DFT results

crystal  system  theory  remark  result
Mo at the coincidence interface of Rh(111) with Si-terminated 3C-SiC(111)  one solute atom per 0.75 nm², matched at 4:3 surface cells, rotated by 30°, SiC strained by 0.7% and 0.7%  r2SCAN  this method missed its lab check; an idealized interface, with no sites tried inside the SiC; the conductor would break within itself first  Rice-Wang change in work of separation per solute atom, solute on the Rh fracture surface (negative if embrittling) -0.28 eV; change in work of separation per unit area (solute on the Rh fracture surface) -0.06 J/m²
Bi at the Ta-terminated Cu(111)/B1-TaN(111) coincidence interface  1 solute per 0.72 nm², 13:9 surface unit cell match, twist angle 13.9°, TaN strain -2.3% and -2.3%  PBEsol  the same calculation in r2SCAN missed its lab check; an idealized interface, with no sites tried inside the TaN; the partner has distorted; the conductor would break within itself first  Rice-Wang change in work of separation per solute atom, solute on the Cu fracture surface (negative if embrittling) -2.20 eV
Hf segregated at the Σ5 (210)[001] symmetric tilt grain boundary in fcc Cu  area per solute atom of 0.86 nm²  RPBE  only its sign in r2SCAN was checked against measurements  solute-induced change in the work of separation per solute atom in the Rice-Wang model, lowest-energy site on either fracture surface (negative = embrittling) 0.43 eV
Zr at the coincidence interface of Mo(110) with Ta-terminated WC-type TaN(0001)  one solute atom per 1.05 nm², matched at 15:14 surface cells, rotated by 0.4°, TaN strained by 1.4% and -0.7%  RPBE  the same calculation in r2SCAN missed its lab check; an idealized interface, with no sites tried inside the TaN  Rice-Wang change in work of separation per solute atom, solute on the Mo fracture surface (negative if embrittling) -1.01 eV